amorphous SiO2 surface bearing 4.1 OH groups per nm², Si2Cl6 adsorbed on a full inhibitor layer of (dimethylamino)trimethylsilane (bound by SiMe3(NMe2) + H* → SiC3H9* + C2H7N; 2.8 per nm²), 1.45 nm² periodic slab model | HSE06-D3(BJ)//r2SCAN+rVV10 (remark: not checked against measurements; one patch of a glass that a learned potential made; the slab has a lower form) | molecular adsorption energy (negative if bound) -0.64 eV